{"compound": "aqueous cleavage of the Si-O bond of SiH(SiH3)2-OH (a cluster model of silicon) by acid hydrolysis with H3O⁺", "system": "explicit solvation by 3 further H2O, 1 mol dm⁻³ etchant, by an associative mechanism", "method": "r2SCAN-D4/SMD//B3LYP-D4", "remark": "this method missed its lab check; probably too high, as the hydronium must stay beside the bond", "Gibbs energy of the reactant complex relative to the separated reactants (25 °C) [kJ/mol]": 25.9, "Gibbs energy of the first transition state relative to the separated reactants (Si-O forms and H transfer, 25 °C) [kJ/mol]": 55.6, "Gibbs energy of the intermediate relative to the separated reactants (adduct, 25 °C) [kJ/mol]": 51.7, "Gibbs energy of the second transition state relative to the separated reactants (Si-O breaks and H transfer, 25 °C) [kJ/mol]": 55.1, "Gibbs energy of the product complex relative to the separated reactants (25 °C) [kJ/mol]": 27.6}
{"compound": "amorphous Ga-Zn mixed oxide with a molar Ga-to-Zn ratio of 1:2", "system": "Ga atom (bonded to 4 O; 2.71 Å from the defect) at interstitial H (charge -1; as H on metal; nearest metals Zn at 1.7 Å, Zn at 1.7 Å, Zn at 2.6 Å, Ga at 2.7 Å and Zn at 2.7 Å)", "method": "r2SCAN meta-GGA", "remark": "such values missed their lab check; a learned potential made the glass; usually not the lowest form at this charge", "quadrupole coupling C_Q of ⁷¹Ga [MHz]": 16.4, "field-gradient asymmetry η": 0.19}
{"compound": "reaction Ni(CH2CHCH2)(Cp)* + H* → Ni(CH2CHCH2)* + CpH* on Ni/Si-terminated NiSi(010) (axes b < a < c)", "method": "rev-vdW-DF2", "remark": "the saddle is only one stage's, and another may be higher; DFT didn't follow the whole path", "Ni-C distance in the transition state (breaking bond) [Å]": 3.14, "C-H distance in the transition state (forming bond) [Å]": 1.13, "magnitude of the transition state's imaginary frequency (rigid slab) [cm-1]": 23, "net Bader charge on the adsorbate in the transition state [e]": -1.44, "zero-point correction to the forward barrier [eV]": 0.08}
{"compound": "amorphous indium gallium zinc oxide with an atomic ratio of In:Ga:Zn = 1:4:1", "system": "O atom (neighbours Ga at 1.90 Å (which has 4 O), Ga at 1.91 Å (5 O), In at 2.18 Å (5 O)), no defects, quench #5, broadening = 1 eV, energy calibrated to expt. ZnO peak", "method": "r2SCAN with a full core hole", "remark": "not checked against measurements; a learned potential made the glass", "peak cross-section of the O K-edge absorption (1st of 3 peaks) [Mb]": 1.32, "peak cross-section of the O K-edge absorption (2nd of 3 peaks) [Mb]": 0.83, "peak cross-section of the O K-edge absorption (3rd of 3 peaks) [Mb]": 0.59}
{"compound": "zinc-blende GaP", "space_group": "F-43m", "system": "Ir on Ga's site, net spin 0 μB at charge 0 and 1 μB at charge -1, in a metastable form at charge -1", "method": "HSE06 hybrid DFT", "remark": "the spin is unsure; from an extrapolated curve; such barriers missed their lab check, and real ones can be far lower", "classical capture barrier from the configuration-coordinate curves (electron capture at charge 0) [eV]": 1.13}
{"compound": "bare monoclinic ZrO2(-111)", "system": "surface O atom (bonded to 2 Zr, and to Ti of the adsorbate; 0.1 Å above the adsorbate-free surface's top heavy atom) beside intact adsorbed TiCl4, coverage 0.75 per nm²", "method": "r2SCAN on r2SCAN+rVV10 geometries", "Bader charge of O (ground state) [e]": -1.15, "Bader charge of O (with the core hole, counting its charge) [e]": -0.74}
{"compound": "amorphous In-Ga-Zn oxide (In:Ga:Zn = 3:1:1)", "system": "O atom (neighbours In at 2.03 Å (which has 6 O), In at 2.05 Å (6 O), In at 2.10 Å (6 O)), defect-free, quenched sample 8, 1 eV broadening, energy scale calibrated to ZnO's measured peak", "method": "LAK with a full core hole on r2SCAN geometries", "remark": "not checked against measurements; a learned potential made the glass", "peak cross-section of the O K-edge absorption (1st of 4 peaks) [Mb]": 0.90, "peak cross-section of the O K-edge absorption (2nd of 4 peaks) [Mb]": 0.71, "peak cross-section of the O K-edge absorption (3rd of 4 peaks) [Mb]": 0.67, "peak cross-section of the O K-edge absorption (4th of 4 peaks) [Mb]": 0.62}
{"compound": "ferroelectric orthorhombic hafnium oxide", "system": "nitrogen-for-oxygen substitution neighboring a nitrogen-for-oxygen substitution (NO–NO), charge -1, spin 1/2, on the O site with 3 Hf at a mean 2.10 Å and the O site with 4 Hf at a mean 2.18 Å, about C1 symmetry, nucleus: O with 3 Hf at 2.02 to 2.16 Å, 2.71 Å from the atom with the most spin", "method": "DD-PBE0 on HSE06 geometries", "remark": "this charge is never the stable one; the electron may be partly the host's own", "isotropic ¹⁷O hyperfine coupling a [MHz]": -8.88, "axial ¹⁷O hyperfine coupling b (A∥ = a + 2b) [MHz]": -5.34, "quadrupole coupling eQVzz/h of ¹⁷O [MHz]": 1.83, "net spin on the atom (in its Voronoi cell) [electrons]": 0.030}
{"compound": "gaseous Cr(CO)5(PH3)", "system": "name: pentacarbonyl(phosphine)chromium", "method": "ωB97X-D3(BJ)", "zero-point energy [eV]": 1.952}
{"compound": "amorphous In-Zn oxide (In:Zn = 1:2)", "system": "Zn atom (bonded to 4 O at 1.96 to 2.06 Å), defect-free, quenched sample 3", "method": "HSE06 on r2SCAN geometries", "remark": "such values missed their lab check; a learned potential made the glass; the sign means little, as η is near 1", "quadrupole coupling C_Q of ⁶⁷Zn [MHz]": 11.9}
{"compound": "ferroelectric Pca2_1 Hf0.5Zr0.5O2(001) film sandwiched between Ti-terminated TiN(111) electrodes under short-circuit conditions", "system": "8 cation planes thick, ordered alloy, rock-salt TiN strained to fit the film, abrupt single-domain model, polarization counted from cubic fluorite, with W in place of the metal of the electrode's first plane at its top interface, polarized toward the top interface, planes counted from the interface that the polarization points away from", "method": "r2SCAN+rVV10", "remark": "not checked against measurements", "out-of-plane polar cation-anion offset in cation plane 2 [Å]": 0.30, "out-of-plane polar cation-anion offset in cation plane 3 [Å]": 0.31, "out-of-plane polar cation-anion offset in cation plane 4 [Å]": 0.31, "out-of-plane polar cation-anion offset in cation plane 5 [Å]": 0.31, "out-of-plane polar cation-anion offset in cation plane 6 [Å]": 0.32, "out-of-plane polar cation-anion offset in cation plane 7 [Å]": 0.32}
{"compound": "α-cristobalite SiO2(101) with a single-silanol density of 4.9 nm⁻²", "system": "band of the antisymmetric deformation of CH3 bonded to N (the lower in wavenumber of 2 such; one mode per cell) at the reacting site before the step O-Hf(NEtMe)(OH)2* + H2O → O-Hf(OH)3* + HNEtMe (earlier: Hf(NEtMe)4 binds at O-H and loses NEtMe as HNEtMe, then H2O replaces the grafted group's NEtMe with OH, releasing HNEtMe (twice)), 1.6 nm² surface cell", "method": "GGA-PBEsol", "remark": "not checked against measurements", "infrared intensity (per cell, field normal to the surface) [km/mol]": 1.8}
{"compound": "gaseous GaCl2(OiPr)", "system": "name: dichloro(isopropoxo)gallium", "method": "binary-encounter-Bethe (BEB) theory on G0W0 levels//ωB97X-D3(BJ)", "remark": "not checked against measurements", "electron energy at the peak of the ionization cross section [eV]": 76}
{"compound": "V-substituted SiGe (F-43m, 3.12% V occupancy on the Ge site, 7.3×10²⁰ cm⁻³)", "system": "ordered alloy supercell, periodic charge-neutral doping, pristine r2SCAN lattice constants, SOC not included", "method": "LAK on r2SCAN geometries", "remark": "the same calculation in HSE06 missed its lab check", "calculated change in the band gap (undoped host with as many holes in jellium) [eV]": 0.015, "optical effective mass (undoped host with as many holes in jellium) [m_e]": 0.335, "unscreened plasma energy (undoped host with as many holes in jellium) [eV]": 1.74}
{"compound": "first intermediate in the aqueous cleavage of the Si-Si bond of SiF-Si at a corner of a ten-atom cage cut from silicon and capped with H, as on a (111) face (a cluster model of silicon) by F⁻ with NH4⁺", "system": "3 further explicit waters, etchant at 1 mol/L, its parts already together, associative path; at this point: adduct", "method": "B3LYP-D4/C-PCM", "Si-Si distance (bond to the leaving group) [Å]": 2.354}
{"compound": "Ni(CH2CHCH2)2(ads) on NiSi2(111) (Si-term., 5.2 CH2CHCH2/nm² preadsorbed)", "system": "supercell area of 1.15 nm²", "method": "optB88-vdW//rev-vdW-DF2", "remark": "the same calculation in rev-vdW-DF2 missed its lab check on clean surfaces; the surface itself rearranges; it may split as it lands; the layer has a lower arrangement that the search missed; the search may have missed a lower arrangement of the layer", "adsorption energy (negative if bound) [eV]": -0.80}
{"compound": "the reaction CHCCHCC* → CCCHCC* + H* on Al/Co-terminated CoAl(110) precovered with 4.4 O per nm²", "system": "0.91 nm² cell", "method": "RPBE//rev-vdW-DF2", "remark": "the layer rearranges into a lower form than its reference; counts from the reactant's rearranged layer", "activation barrier from the adsorbed reactant [eV]": 0.84, "reverse activation barrier from the separately adsorbed products [eV]": 0.96}
{"compound": "zinc-blende GaAs", "space_group": "F-43m", "system": "Ga on As's site next to Ga on As's site, charge -1, spin 1/2, about C1 symmetry, nucleus: Ga with 4 Ga at 2.37 to 2.53 Å, part of the defect, 3.59 Å from the atom with the most spin", "method": "HSE06 hybrid DFT", "remark": "sensitive to the k-mesh", "net spin on the atom (in its Voronoi cell) [electrons]": -0.001}
{"compound": "Ge dangling bond with two Ge and one O back bonds near the Ge(001)/Al2O3 interface", "system": "0.3 Å into the Ge from interface 2, the lower (001) face of Ge against Al2O3, total charge 0, reaction: Ge-H + H′2 → Ge-H′ + HH′", "method": "RPBE + transition-state theory with a kT/h prefactor", "remark": "one path at one site in one model; more than one step, with one saddle converged; not checked against measurements", "log10 of the zero-point-corrected forward rate per second (at 125 °C)": -6.1, "log10 of the zero-point-corrected forward rate per second (at 400 °C)": 1.9, "log10 of the zero-point-corrected reverse rate per second (at 125 °C)": -6.1, "log10 of the zero-point-corrected reverse rate per second (at 400 °C)": 1.9}
{"compound": "dissociation of adsorbed AlH(CH3)2 into adsorbed Al(CH3)2 and H on Al/Ir-terminated IrAl(110) with 7.8 preadsorbed Cl atoms per nm²", "system": "supercell area of 1.02 nm²", "method": "r2SCAN+rVV10//rev-vdW-DF2", "remark": "the same calculation in rev-vdW-DF2 missed its lab check on clean surfaces' barriers; an adsorbed state may be short-lived; it may split as it lands; the saddle has no imaginary mode on a rigid slab; the layer rearranges into a higher form than its reference, and a lower one may exist; the saddle is mainly another motion than the bond's breaking; the top lies below the separated reactants or products", "activation barrier from the adsorbed reactant [eV]": -0.18}
{"compound": "gas-phase conversion of B(CH3)3 to B(CH3)2(NHNH2) via protonolysis by N2H4 with release of CH4", "method": "transition-state theory with Eckart tunneling on ωB97M-V//ωB97X-D3(BJ)", "remark": "this method missed its lab check on rates", "log10 of the reaction probability per collision (100 °C, high-pressure limit)": -17.2, "log10 of the reaction probability per collision (200 °C, high-pressure limit)": -14.8, "log10 of the reaction probability per collision (300 °C, high-pressure limit)": -13.1, "log10 of the reaction probability per collision (400 °C, high-pressure limit)": -11.9}
{"compound": "oxygen vacancy (V_O) in the vicinity of the GeO2/Ge(001) interface", "system": "z = 2.7 Å into a-GeO2 (z = 0 at interface 1), bonding neighbors: 2 Ge", "method": "HSE06 hybrid DFT", "remark": "one site in one model; the carrier is trapped on other atoms nearby; its rebonding leaves an atom further out short of a bond; a charge may be bound only by the small cell; this method missed its lab check", "isotropic Ge-73 hyperfine coupling of the atom with the most spin (charge state -1) [MHz]": -148.1}
{"compound": "amorphous indium gallium zinc oxide with an atomic ratio of In:Ga:Zn = 4:1:1", "system": "O atom (bonded to 3 In and 1 Zn at 1.94 to 2.22 Å), undefected host, quenched structure no. 5", "method": "r2SCAN meta-GGA", "remark": "such values missed their lab check; a learned potential made the glass; the sign means little, as η is near 1", "quadrupole coupling C_Q of ¹⁷O [MHz]": 1.36, "field-gradient asymmetry η": 0.94}
{"compound": "antiparallel bilayer of CdI2-type CaBr2 midway between AbC AcB and AbC BaC stacking", "system": "registry given bottom first, anions in caps", "method": "optB86b-vdW", "remark": "not checked against measurements; sensitive to the choice of valence shells", "energy relative to AbC AcB stacking [meV per unit cell]": 15.35, "interlayer spacing between the facing atomic planes [Å]": 3.272}